At the HSE06 level, scheelite EuF₄Li shows a calculated band gap of 5.43 eV.
According to HSE06, Cu₂F₉HgRb₃ (space group P3̄m1, No. 164) has a calculated band gap of 2.98 eV.
At the HSE06 level, C7H4AgNO2S2 (space group P21/c) shows a calculated band gap of 2.58 eV.
At the HSE06 level, Cr3P2 (space group Pnma) shows a calculated band gap of 0.00 eV.